Crystal; Space group; Functional; Remark; Result
Nb2Fe; Imma; r²SCAN; -; "largest atomic moment 2.24 μB; magnetisation 0.28 T; size of the spin polarisation at Fermi level 12 %; lead of parallel spins over the best other order 15 meV per magnetic atom"
Ti2VO6; P21/c; r²SCAN+U; -; energy of formation -3.01 eV per atom
SrScAlTiO6; R3, rhombohedral; r²SCAN; -; volume 10.8 Å³ per atom
CuMn2O3; Cm, monoclinic; r²SCAN+U; -; "density 5.01 g/cm³; energy above competing phases 74 meV/atom"
monoclinic N2O4 (1 0 -2) surface; -; r²SCAN+rVV10; -; surface energy 0.15 J/m²
Ba2ThZr4N8; I4/mmm, tetragonal; AFQMC on the volume (with the RPA's size correction); -; "volume by AFQMC 15.92 Å³ per atom; correction by AFQMC to the volume -0.6 %; bulk modulus by AFQMC 163 GPa"
AgScIr2O6; P-1, triclinic; r²SCAN; the magnetic order is undecided; "largest atomic moment 0.13 μB; magnetisation 0.04 T; size of the spin polarisation at Fermi level 7 %; lead of parallel spins over the best other order -3 meV per magnetic atom"
CoSbF6; P1, triclinic; r²SCAN+U+rVV10; -; energy of formation -2.38 eV per atom